Simulation summary

r2SCAN run on amorphous InGaZnO4 of low density (5.24 g/cm³), O atom (bonded to 2 In and 2 Zn; 2.70 Å from the defect) at interstitial H (charge -1; as H on metal; nearest metals Zn at 1.6 Å, Zn at 1.7 Å, Ga at 3.0 Å, In at 3.1 Å and Zn at 3.1 Å) (remark: not checked against measurements; a learned potential made the glass; usually not the lowest form at this charge; includes a lasting rearrangement of the glass; without the cell's charged background, about 0.2 eV higher per unit of positive charge; with the core hole its sign may differ) finished: initial-state O 1s binding-energy shift (relative to its element's mean in the defect-free film) = -0.33 eV, initial-state O 1s binding-energy shift (relative to the same atom without the defect) = -0.29 eV